Within PET-OMAD-S (machine-learned potential), ZnLaPO in P4/nmm (+1% biaxial strain in the (100) plane, other dimensions held) is found to have an E$_{strain}$ of 1.328 meV/atom and an average of the two in-plane principal stresses (tension taken as positive) of 1.189 GPa. Within PET-OMat-S (machine-learned potential), PbZrBa$_{2}$O$_{6}$ in Fm-3m (-2% biaxial strain in the (001) plane) is found to have an E$_{strain}$ of 10.68 meV/atom and an average of the two in-plane principal stresses (tension taken as positive) of -5.688 GPa. Within PET-OMat-S (machine-learned potential), MnFeC2O6 in R-3 (+3% biaxial strain in the (0001) plane, other dimensions held) is found to have an E$_{strain}$ of 15.42 meV/atom and an average of the two in-plane principal stresses (tension taken as positive) of 7.292 GPa. Within GGA-PBEsol, MgCs$_{2}$H$_{2}$F$_{2}$ in I4/mmm (-1.5% uniaxial strain along [001]) is found to have an E$_{strain}$ of 0.602 meV/atom and an axial stress under uniaxial loading (tensile positive) of -0.523 GPa.